Ru growth on Ru(0001) by thermal ALD, half-cycle A: Ru(Me-amd)2(CO)₂, half-cycle B: H₂O, doses: 10 Pa for 2 s then 100 Pa for 10 s, with 5 s purges, Me-amd: N,N'-dimethylacetamidinate by a mean-field microkinetic model on r²SCAN+rVV10//rev-vdW-DF2 (worse than guessing on published processes) (remark: this model missed its lab check; the model has no sink for the precursor's carbon, so any that stays limits growth) -> ALD window lower temperature limit, 50–400 °C scan 300 °C
amorphous In-Ga oxide (In:Ga = 2:1), In atom (bonded to 6 O; 3.80 Å from the defect) at interstitial H (charge +1; as a hydroxyl; nearest metals In at 2.4 Å, In at 2.6 Å, In at 2.7 Å, In at 2.7 Å and Ga at 2.9 Å) by LAK on r²SCAN geometries (remark: such values missed their lab check, which had only other elements; a learned potential made the glass) -> ¹¹⁵In quadrupolar coupling constant C_Q 205 MHz
cubic zinc-blende GaN with 16.7% of the cations substituted by Dy, stress-free, one quasi-random Ga40Dy8N48 cell by r²SCAN+rVV10 (remark: not checked against measurements) -> energy difference from the wurtzite phase, E − E_wurtzite 45.0 meV per formula unit
CH₂C(O)CHC(O)CHO on Cu(111) by rev-vdW-DF2 (remark: this method missed its lab check; some starts fell apart, so it may be short-lived) -> formation energy E_f with respect to gaseous CH₄, H₂O and H₂ 7.50 eV
the reaction CH2CH* → C2H2* + H* on Al/Rh-terminated RhAl(110) by optB88-vdW//rev-vdW-DF2 (remark: the same calculation in rev-vdW-DF2 missed its lab check) -> Ea from the adsorbed reactant 0.71 eV
hydrogen interstitial (H_i) in amorphous Ga-Zn oxide with Ga:Zn = 1:1, Fermi level at the conduction band minimum, against ½H2 by HSE06 (relaxed in HSE06) (remark: a learned potential made the glass; the activation energy is too high, to judge by measurements) -> σ over samples of min E_f + Em (long-range), charge +1 0.08 eV
the hcp Ru(0001) / 4 atomic planes of fcc Al(111) / hcp Ru(0001) junction, listed from the bottom up, strained by up to 2.8%, close-packed rows parallel by RPBE (remark: the same calculation in r2SCAN missed its lab check; an idealized interface) -> Wad (Al/upper Ru) 4.09 J/m²
gaseous Ni(CO)3(NCMe), name: (acetonitrile)tricarbonylnickel by binary-encounter-Bethe (BEB) theory on Hartree-Fock orbitals with an ωB97M-V threshold (remark: not checked against measurements; its ionization threshold is unsure; Hartree-Fock's electronic state may differ from DFT's) -> peak electron-impact total ionization cross section (TICS) 17.2 Å², incident electron energy at maximum ionization cross section 100 eV
CH₃NH₂(a) → CH₃(a) + NH₂(a) on the molybdenum (110) surface by RPBE//rev-vdW-DF2 (remark: a lower path, on which other bonds change too, may exist; probably too high; only an estimate, as no saddle converged) -> Ea from the adsorbed reactant 1.76 eV, saddle-point energy with respect to the gaseous reactant 1.11 eV
single-silanol-terminated (101) surface of α-cristobalite SiO₂ with a hydroxyl density of 4.9 nm⁻², etch step (*O)3Hf(OH) + HCl(g) → (*O)3HfCl + H2O(g) (HCl replacing OH; Hf in place of the reacting Si atom), 1.63 nm² cell by HSE06-D3(BJ)//r²SCAN+rVV10 with a ωB97M-V cluster correction (remark: r2SCAN+rVV10 missed its lab check on barriers; a higher saddle may lie on the way; the saddle covers only a later part of the step; the saddle covers only part of the step) -> reverse barrier from the adsorbed products 0.09 eV
gaseous Fe(acac)2⁻, quartet, anion of: bis(acetylacetonato)iron by ωB97X-D3(BJ) -> q_Hirshfeld(Fe) 0.38 e, least positive Hirshfeld charge on one acetylacetonato ligand -0.93 e, most positive Hirshfeld charge on one acetylacetonato ligand -0.45 e, Hirshfeld atomic spin population of iron 3.52, lowest Hirshfeld spin population on one acetylacetonato ligand -0.61, highest Hirshfeld spin population on one acetylacetonato ligand 0.09
nickel-doped ZrO₂ in the polar Pca2_1 phase, Ni on 9.38% of cation sites with compensating V_O on 4.69% of O sites, stress-free, one quasi-random Zr29Ni3O61 cell, single domain, axis 1 the long one and 3 along the polarization as counted from fluorite by DFT-HSE06 (remark: not checked against measurements) -> C11 279 GPa, C22 360 GPa, C33 354 GPa, C23 117 GPa, C13 77 GPa, C12 108 GPa